First-principles data

PtRh₄ (I4/m, no. 87) | HSE | compression modulus: 290 GPa
Mn₂GeBr₆ (C2/m, no. 12) | rVV10 | compression modulus: 23 GPa